Calculated properties

bare TiN(100), C atom (bonded to 3 H and S) of intact adsorbed MeSH, coverage 0.86 per nm² | PBEsol ΔSCF on r2SCAN+rVV10 geometries (remark: not checked against measurements) | core-level C 1s binding-energy shift (relative to C bonded to 3 H and S in gaseous MeSH, after adding the adsorbate-free surface's work function) -2.42 eV
amorphous In-Ga oxide (In:Ga = 2:1), O atom (bonded to 2 In and 1 Ga at 1.80 to 2.19 Å), defect-free, quenched sample 1 | HSE06 on r2SCAN geometries (remark: such values missed their lab check; a learned potential made the glass) | oxygen-17 quadrupolar coupling C_Q 5.32 MHz
hydrolytic cleavage of the Si-Si bond of Si(OH)F$_{2}$-SiH$_{3}$ in liquid water (cluster model for Si), 3 further explicit waters, in pure water, associative path | ωB97M-V/C-PCM//B3LYP-D4 (remark: this method missed its lab check; the change with temperature is unreliable) | log10 of the Eyring rate constant per bond (s⁻¹) in pure water at 80 °C -4.0 | log10 of the Eyring rate constant per bond (s⁻¹) in pure water at 160 °C -2.4
gaseous Zr(NEt2)2⁺, doublet, rearranged, cation of: bis(diethylamido)zirconium | ωB97X-D3(BJ) | stockholder (Hirshfeld) charge on Zr 0.63 e | Zr Hirshfeld spin population 0.92
4H-CSi, vacant carbon site complexed with a hydrogen interstitial, in its lowest form at each charge | r2SCAN meta-GGA (remark: not checked against measurements) | lowest eigenvalue of the elastic dipole tensor in charge state +3, with the Fermi level at the VBM (positive for lattice expansion) -1.3 eV | intermediate principal value of the force dipole tensor (elastic dipole, positive for dilation of the crystal) in the +3 charge state, E$_{F}$ at the valence band top 7.6 eV | maximum eigenvalue of the elastic dipole tensor P$_{ij}$ for q = +3 and E$_{F}$ = E$_{VBM}$ (positive = expansive) 9.3 eV
hydrogen at the symmetric [-111] tilt boundary Σ7 (321) of fcc rhodium, 1.23 solute atoms per nm² | RPBE (remark: the same calculation in r2SCAN missed its lab check) | segregation energy at the most favorable segregation site, referenced to the lowest-energy bulk Rh site (negative means segregation is favorable) -0.22 eV
gas-phase reaction [BaF2]2 → 2 BaF2 | a collision-limit estimate on ωB97M-V//PBE0-D3(BJ) (remark: not checked against measurements) | maximum possible log10 k∞ at 200 °C, k∞ in s⁻¹ -7.8 | maximum possible log10 k∞ at 300 °C, k∞ in s⁻¹ -3.3 | maximum possible log10 k∞ at 400 °C, k∞ in s⁻¹ -0.1
Σ = 3 asymmetrical [1-10] tilt boundary (552)/(112) in b.c.c. tantalum | r2SCAN meta-GGA (remark: not checked against measurements; may depend on the cell's size) | ideal work of separation 4.56 J m⁻²
uncovered (111) face of copper, intact adsorbed N2H4, coverage 1.14 per nm² | r2SCAN on r2SCAN+rVV10 geometries | WF after adsorption 3.28 eV
OsSi in Pm-3m, off-center C on Si's site | RPBE (remark: not checked against measurements) | formation energy relative to the most stable C site in the extreme Os-rich limit, where a native defect has zero formation energy 0.00 eV | formation energy relative to the most stable C site in the extreme Si-rich limit, where a native defect has zero formation energy 1.73 eV | defect formation energy relative to the lowest-energy C site, with chemical potentials halfway between their extremes 0.00 eV
gas-phase reaction TaCl4(Me-amd) → TaCl4 + Me-amd, Me-amd: N,N'-dimethylacetamidinato | PBE0-D3(BJ) | shortest Ta-N distance to the leaving group in the reactant geometry 2.117 Å | longest Ta-N bond length to the leaving ligand in the reactant 2.120 Å | total Wiberg-Mayer bond order to the leaving ligand 1.24 | Q$_{Bader}$(L), L = leaving ligand, reactant geometry -0.39 e | electronic dissociation energy to frozen fragments 528 kJ/mol
NH$_{3}$(ads) → NH$_{2}$(ads) + H(ads) on the Ru(10-11) surface | rev-vdW-DF2 (remark: this method missed its lab check) | activation energy from the adsorbed reactant 0.87 eV | energy of the activated complex relative to the reactant in the gas phase -0.35 eV
a-SiO$_{2}$ with 4.1 surface OH sites per nm², band of the Si-O stretch of OH bonded to Si (mixed with the motion of the slab's own bonds; one mode per cell) at the reacting site before the step O-H* + O-SiCl3* → (O)2SiCl2* + HCl (earlier: SiCl4 binds at O-H and loses Cl as HCl), 1.5 nm² cell | r2SCAN+rVV10 (remark: one small patch, and a learned potential made the glass) | mean bond distance of the stretching bonds 1.628 Å | longitudinal Cartesian force constant between the bonded atoms 26.3 eV/Å² | contribution of the assigned motion to the band 74 %
beryllium-doped ZrO$_{2}$, monoclinic P21/c polymorph, 3.12% cation-site substitution, 1.56% of O sites vacant as compensation, stress-free, one quasi-random Zr31BeO63 cell | DFT-LDA | average clamped static dielectric constant 19.1 | smallest eigenvalue of the static ε$_{r}$ tensor at zero strain change 15.8 | middle principal static relative permittivity at fixed strain 20.2 | largest principal static dielectric constant at fixed strain 21.3
a-HfO$_{2}$ slab with 6.7 surface OH per nm², reaction HfCl4 → HfCl3* + Cl* at a full inhibitor layer of butanethiol (bound by BuSH + OH* → C4H9S* + H2O; 3.3 per nm²), 1.19 nm² cell, gas at 10 Pa | transition-state theory on HSE06-D3(BJ)//r2SCAN+rVV10 (remark: not checked against measurements; an unconfirmed saddle; one patch of a glass that a learned potential made; the product can fall back, so it assumes a further step that takes 1 s; with estimated vibrations) | base-10 logarithm of the per-site net rate in s⁻¹ at 150 °C, assuming no competing reactions -8.3 | base-10 logarithm of the per-site net rate in s⁻¹ at 250 °C, assuming no competing reactions -6.6 | base-10 logarithm of the per-site net rate in s⁻¹ at 350 °C, assuming no competing reactions -6.1
amorphous-phase Ga$_{2}$O$_{3}$, Ga atom (bonded to 4 O; 2.96 Å from the defect) at an O vacancy (charge 0; the missing O was bonded to 3 Ga; nearest metals Ga at 1.6 Å, Ga at 1.6 Å, Ga at 3.0 Å, Ga at 3.1 Å and Ga at 3.8 Å) | HSE06 on r2SCAN geometries (remark: such values missed their lab check; a learned potential made the glass) | ⁷¹Ga C_Q 29.6 MHz
an isolated pair of neutral C and Ge atoms, lowest electronic state found, relative to the separate atoms | scalar-relativistic CCSD(T) (remark: not checked against measurements) | interaction potential at an internuclear distance of 0.125 Å 9194.2 eV | interaction potential at an internuclear distance of 0.15 Å 6629.3 eV | interaction potential at an internuclear distance of 0.2 Å 3759.5 eV | interaction potential at an internuclear distance of 0.25 Å 2345.2 eV | interaction potential at an internuclear distance of 0.3 Å 1579.9 eV | interaction potential at an internuclear distance of 0.35 Å 1115.8 eV
an isolated pair of neutral Zn and Pb atoms, lowest electronic state found, classical scattering by the repulsive part of the potential, by centre-of-mass energy | scalar-relativistic MP2 (remark: not checked against measurements) | transport cross section at 100 eV 4.80 Å² | transport cross section at 300 eV 3.13 Å²
AlPd(2 1 0) surface in P2$_{1}$3, outer planes as cut: Pd/Al/Al/Pd at depths of 0.0/0.1/0.2/0.3 Å | rev-vdW-DF2 (remark: not checked against measurements) | work function 4.54 eV
L12 Al$_{3}$Sc, iron incorporated on the aluminum sublattice | RPBE (remark: not checked against measurements) | P$_{min}$, lowest principal value of the elastic dipole tensor P$_{ij}$ (P > 0 for expansion) -2.3 eV | intermediate eigenvalue of the elastic dipole tensor (positive for lattice expansion) -2.3 eV | largest principal value of the elastic dipole tensor (positive for lattice expansion) -1.4 eV
the intermediate in the aqueous cleavage of the Si-N bond of Si(OH)3-N(CH3)2 (a cluster model of SiCN) by OH⁻, 3 further explicit waters, etchant at 1 mol/L, associative path; at this point: adduct | B3LYP-D4/C-PCM | Si-N bond distance (bond to the leaving group) 2.149 Å
amorphous In2O3, In atom (bonded to 5 O and 1 H; to 6 O without the defect; 2.25 Å from the defect) at an O vacancy holding two H (charge +2; as one H on metal and a hydroxyl; the missing O was bonded to 4 In; nearest metals In at 2.0 Å, In at 2.3 Å, In at 2.4 Å, In at 3.0 Å and In at 3.7 Å) | r2SCAN meta-GGA (remark: such values missed their lab check, which had only other elements; a learned potential made the glass; the sign means little, as η is near 1) | ¹¹⁵In quadrupole coupling C_Q (eQV_zz/h) -259 MHz | asymmetry parameter η of the electric field gradient tensor 0.92
low-density non-crystalline InGaZnO$_{4}$ (mass density 5.53 g/cm³), In atom (bonded to 5 O; to 6 O without the defect; 2.44 Å from the defect) at an O vacancy holding two H (charge +2; as one H on metal and a hydroxyl; the missing O was bonded to 3 In and 1 Ga; nearest metals Ga at 1.9 Å, In at 2.3 Å, In at 2.4 Å, In at 2.6 Å and In at 3.5 Å) | HSE06 on r2SCAN geometries (remark: such values missed their lab check, which had only other elements; a learned potential made the glass; includes a lasting rearrangement of the glass) | ¹¹⁵In quadrupole coupling C_Q (eQV_zz/h) -238 MHz
gas-phase reaction Si(NMe2)3(O2CH) → Si(NMe2)3 + O2CH | a collision-limit estimate on ωB97M(2)//PBE0-D3(BJ) (remark: not checked against measurements) | maximum possible log10 k∞ at 200 °C, k∞ in s⁻¹ -38.8 | maximum possible log10 k∞ at 300 °C, k∞ in s⁻¹ -28.6 | maximum possible log10 k∞ at 400 °C, k∞ in s⁻¹ -21.3